Simulation summary

compound	case	theory	remark	¹¹⁵In nuclear quadrupole coupling constant (C_Q) [MHz]
amorphous indium zinc oxide with an atomic In:Zn ratio of 5:1	In atom (bonded to 5 O; 2.88 Å from the defect) at an O vacancy holding two H (charge 0; as two H on metals; the missing O was bonded to 3 In; nearest metals In at 1.8 Å, In at 2.3 Å, In at 2.4 Å, In at 3.1 Å and In at 3.3 Å)	HSE06 on r²SCAN geometries	such values missed their lab check, which had only other elements; a learned potential made the glass	-262